Within rev-vdW-DF2, an ordered monolayer of the phosphonic acid C6H2F5O3P (R-PO(OH)2 → RPO3H* + ½ H2, R = pentafluorophenyl) on clean aluminum (111) surface (4.15 molecules per nm², 2 per cell) (remark: this kind of calculation missed its lab check) is found to have a monolayer height, measured from the uncoated surface's highest atom to the molecules' highest atom with H omitted of 8.5 Å.

Within rev-vdW-DF2, an ordered monolayer of the carboxylic acid C13H23F3O2 (R-COOH → RCOO* + ½ H2, R = 12,12,12-trifluorododecyl) on clean gold (111) surface (3.43 molecules per nm², 1 per cell) (remark: this kind of calculation missed its lab check; without the herringbone reconstruction) is found to have a monolayer height, measured from the uncoated surface's highest atom to the molecules' highest atom with H omitted of 13.8 Å.

An ordered monolayer of the carboxylic acid C12H24O3 (R-COOH → RCOO* + H*, R = 11-hydroxyundecyl, H* on a surface anion) on clean rutile SnO<sub>2</sub>(110) (3.11 molecules per nm², 2 per cell) was studied in rev-vdW-DF2 (remark: this kind of calculation missed its lab check; sensitive to the slab's thickness), where its monolayer height, measured from the uncoated surface's highest atom to the molecules' highest atom with H omitted equals 9.5 Å.

Within rev-vdW-DF2, an ordered monolayer of the phosphonic acid C11H25O4P (R-PO(OH)2 → RPO3H* + ½ H2, R = 11-hydroxyundecyl) on bare Ni(111) (3.85 molecules per nm², 1 per cell) (remark: this kind of calculation missed its lab check) is found to have a monolayer height, measured from the uncoated surface's highest atom to the molecules' highest atom with H omitted of 12.4 Å.